First-principles data

crystal  space group  system  method  remark  result
carbon  Fd-3m  lithium at a substitutional site, neutral, 3 unpaired electrons, 1e20 defects/cm³  r2SCAN + T-matrix and Boltzmann transport  this method missed its lab check; leaves out scattering by the defect's spin or reorientation; rough, as an atom is too loosely held to be harmonic  300 K lattice thermal conductivity with phonon MFPs boundary-limited to 20 nm 63.2 W m⁻¹ K⁻¹; 300 K lattice thermal conductivity with phonon MFPs boundary-limited to 100 nm 175 W m⁻¹ K⁻¹; 300 K lattice thermal conductivity with phonon MFPs boundary-limited to 1000 nm 357 W m⁻¹ K⁻¹
gaseous WI6  -  name: tungsten hexaiodide  r2SCAN-D4//ωB97X-D3(BJ)  not checked against measurements; the neutral has a lower form; probably a little low, as the bonds to iodine come out too short  vertical EA 3.70 eV
bare TiSi2(001) in the C54 phase  -  reaction MoCp2H2 → C10H11Mo* + H* (by C-H scission, with further changes of bonds; MoCp2H2 = bis(cyclopentadienyl)dihydridomolybdenum), 1.57 nm² cell  rev-vdW-DF2//r2SCAN+rVV10  r2SCAN+rVV10 missed its lab check on barriers; a higher saddle may lie on the way; the slab has a lower form  E_TS − E(separated reactants) -1.67 eV
ZrAl  Cmcm  zirconium interstitial, in an open site, not as a dumbbell, lowest such form found  r2SCAN + dilute-defect thermodynamics with r2SCAN vibrations  not checked against measurements; uses lower magnetic states in which it wasn't relaxed  log₁₀ of the thermal-equilibrium defect concentration per lattice site at 400 °C at exact stoichiometry -28.1; log10 c_eq (per lattice site) at 400 °C, Al-rich by 0.2 at.% -31.7; log10 c_eq (per lattice site) at 400 °C, Zr-rich by 0.2 at.% -24.4
adsorbate-free Pt(111)  -  one impact of a neutral 6.8 eV Xe atom, incident at 45° from the normal, on a line that passes 1.40 Å from Pt at the top and 1.12 Å from Pt at the top, slab at 0 K, depths below the host's highest atom, negative above it  r2SCAN molecular dynamics  one trajectory, not a mean  slab kinetic energy at 128.4 fs 0.64 eV; slab kinetic energy at 134.2 fs 0.90 eV; slab kinetic energy at 191.9 fs 1.09 eV; slab kinetic energy at 246.3 fs 0.82 eV; slab kinetic energy at 300.4 fs 1.02 eV; slab kinetic energy at 354.9 fs 1.56 eV
hydroxyl-covered monoclinic ZrO2(-111) with a bridging OH density of 4.5 × 10¹⁴ cm⁻²  -  intact adsorbed iPrOH, coverage 0.75 per nm²  r2SCAN on r2SCAN+rVV10 geometries  a bond of the surface opens  E_vac(with adsorbate) − E_vac(without adsorbate) -0.27 eV
gas-phase reaction SnMe2F2 → SnMe2F + F  -  -  PBE0-D3(BJ)  -  Sn-L bond length in the reactant (L = leaving ligand, bound through F) 1.925 Å; total Mayer-Wiberg bond order to the leaving ligand 0.59; relaxed force constant of the bond that breaks 357 N/m; net Bader charge on the leaving group in the reactant -0.75 e; D_e to unrelaxed fragments 516 kJ mol⁻¹
chlorine at the Σ3 (111)[1-10] symmetric tilt grain boundary in fcc rhodium  -  one solute atom per 0.75 nm²  r2SCAN  only its sign was checked against measurements; the host has moments that may be an artifact  Rice-Wang strengthening energy per solute atom (positive = strengthening, negative = embrittling), solute in its most stable site on either fracture surface -4.87 eV; change in work of separation per area, solute in the most favourable surface site on either side of the fracture -1.04 J/m^2
IGZO  P2/m  osmium-for-gallium substitution, Ga and Zn ordered in rows, charge +2, spin 1/2, about Cs symmetry  PBEsol on HSE06 geometries  -  total net spin on gallium atoms -0.01 electrons; total net spin on indium atoms 0.00 electrons; total net spin on oxygen atoms 0.37 electrons; total net spin on osmium atoms 0.63 electrons; total net spin on zinc atoms 0.01 electrons
dissociative ionization of gas-phase MoFCl3 by electron impact to give MoFCl2⁺ + Cl + 2e⁻  -  -  r2SCAN-D4//ωB97X-D3(BJ)  not checked against measurements  0 K thermochemical threshold energy 12.50 eV
amorphous mixed oxide of indium, gallium and zinc in the atomic proportions 1:1:2  -  Ga atom (bonded to 4 O; 3.95 Å from the defect) at an O vacancy holding one H (charge +1; as H on metal; the missing O was bonded to 2 Ga and 1 Zn; nearest metals Ga at 1.8 Å, Ga at 2.1 Å, Ga at 3.2 Å, Zn at 3.4 Å and Zn at 3.4 Å)  HSE06 on r2SCAN geometries  such values missed their lab check; a learned potential made the glass; includes a lasting rearrangement of the glass  NQCC C_Q for Ga-71 -25.9 MHz
Mn at the Σ3(111)[1-10] symmetric tilt CTB of fcc Cu  -  substituting for Cu, 3.01 solute atoms per nm²  PBEsol + Landauer transport  the same calculation in r2SCAN missed its lab check on pure metals' clean boundaries; the solute hardly binds there; the solute's site lies off the boundary plane; what a magnetic solute adds depends strongly on the functional; may not be converged  specific resistance for spin-up electrons 0.121 fΩ m²; specific resistance for spin-down electrons 0.669 fΩ m²